First-principles data

Task: estimate the r2SCAN on r2SCAN+rVV10 geometries result for a surface Si atom (bonded to O and 2 C, and to O of the adsorbate; 1.7 Å below the adsorbate-free surface's top heavy atom) beside reacted butanal (turned into C5H11O (with CH3 from the slab, on Si)) on amorphous SiO2 with 2.1 OSiMe3 and 2.1 OH per nm² (coverage 0.69 per nm²) (remark: one small patch, and a learned potential made the glass; the surface is metastable, as it has a lower form; other products may be lower).
Answer: net Bader charge of the silicon atom in the ground state 3.00 e and net Bader charge of the core-ionized silicon atom, core-hole charge included 2.58 e

Q: What does r2SCAN+rVV10 give for a C atom (bonded to 3 H and N; one of 4 alike) of intact adsorbed SiMe2(NMe2)2 on fluorinated wurtzite ZnO(10-10), with 11.9 F per nm² (coverage 0.75 per nm²) (remark: the surface is metastable, as it has a lower form; a bond of the surface opens)?
A: The length of the shortest carbon–hydrogen bond is 1.09 Å, the max. C-H bond distance is 1.10 Å, the bond distance R(C–N) is 1.48 Å and the height above the topmost non-hydrogen atom of the adsorbate-free surface is 1.4 Å.